## reaction of H2O2 with Ga(OH)F(H2O)–OGa(OH)2(H2O) (model compound for Ga2O3) in water that cleaves the Ga–O linkage but not the reagent's O–O bond, +3 explicit H₂O, c(etchant) = 1 mol/L, metal first coordinates the entering group, alternative to the most favorable path found
PBE0-D3(BJ)/SMD//B3LYP-D4 results
remark: this method missed its lab check; the metal has fewer neighbors than in many solids, so may react far more easily than its film; the metal may hold too few waters; ωB97M-V's barriers on metals are below measured ones; forms with a further bridge, which can be much lower, were left out
Gibbs free energy barrier at 25 °C (largest rise from the reactants or any preceding minimum): 35.4 kJ/mol

## SiH3/Ru(0001)
RPBE//rev-vdW-DF2 results
remark: the same calculation in rev-vdW-DF2 missed its lab check
ΔE_form (ref. SiH4(g) and H2(g)): -1.96 eV

## Al(CH3)3 adsorbed on the Cl-precovered Al-terminated θ-CuAl2(001) surface (5.5 Cl atoms/nm²), 1.46 nm² surface supercell
r2SCAN+rVV10//rev-vdW-DF2 results
remark: the same calculation in rev-vdW-DF2 missed its lab check on clean surfaces; the surface itself rearranges; the layer rearranges into a higher form than its reference, and a lower one may exist; it binds differently on the clean surface
shift in adsorption energy vs. the clean surface (positive if weaker): 0.15 eV

## C DB backed by three Si atoms near the interface of SiO2 with the polar faces of 4H-SiC, interface model 3, 0.9 Å deep in 4H-SiC, interface 2, C-face (000-1) 4H-SiC/SiO2
TASK results
remark: one site in one model; the same calculation in HSE06 failed its lab check
0/-1 trap level above the valence band edge of 4H-SiC: 1.62 eV

## SiOCH, modeled as methylated amorphous SiO2 with 2.8 Si-CH3 and 1.4 OH per nm², reaction O-H* + Ru(EtCp)(NC4H4) → O-Ru(EtCp)* + pyrrole (Ru(EtCp)(NC4H4) = (ethylcyclopentadienyl)(pyrrolyl)ruthenium) at a full inhibitor layer of bis(dimethylamino)dimethylsilane (bound by SiMe2(NMe2)2 + H* → SiC4H12N* + C2H7N; 0.7 per nm²), surface cell area 1.45 nm², p = 10 Pa
transition-state theory on rev-vdW-DF2//r2SCAN+rVV10 results
remark: not checked against measurements; from a constrained structure, not a true saddle; one patch of a glass that a learned potential made; the slab may have a lower form; the true top may be higher; with estimated vibrations
Arrhenius activation energy of the surface reaction starting from the adsorbed state at 250 °C: 1.22 eV
decadic logarithm of the rate coefficient in s⁻¹ for reaction out of the adsorbed state at 250 °C: 0.1
common logarithm of the rate coefficient for the reverse process (per second) at 250 °C: 11.9
log10 of the probability of reaction per gas-surface collision at 250 °C: -14.0

## second intermediate that forms as the HF2⁻ ion splits the Si–N bond of an aqueous Si(NHSiH3)2(OH)-NHSiH3 cluster used to model Si3N4, 3 further explicit waters, etchant at 1 mol/L, associative path; at this point: adduct
B3LYP-D4/C-PCM results
length of the Si–N bond to the leaving group: 1.998 angstrom
interatomic distance between Si and F in the new bond: 1.736 angstrom
entering group–reaction centre–leaving group bond angle: 176 deg

## bare Rh(111) slab, Si atom (bonded to O and 3 C) of intact adsorbed SiMe3(OMe), 1.01 nm⁻² coverage
r2SCAN+rVV10 results
d(Si–O): 1.70 angstrom
min. Si-C bond distance: 1.85 angstrom
maximum Si–C bond length: 1.87 angstrom
z − z(top heavy atom of the adsorbate-free surface): 3.5 angstrom

## amorphous indium gallium zinc oxide with an atomic ratio of In:Ga:Zn = 3:2:1, O atom (bonded to 2 In, 1 Ga and 1 Zn; 3.85 Å from the defect) at an O vacancy holding two H (charge 0; as two H on metals; the missing O was bonded to 2 In, 1 Ga and 1 Zn; nearest metals Zn at 1.9 Å, Ga at 2.1 Å, In at 2.5 Å, In at 3.1 Å and In at 3.6 Å)
LAK on r2SCAN geometries results
remark: such values missed their lab check; a learned potential made the glass
C_Q (e²qQ/h) of ¹⁷O: -2.75 MHz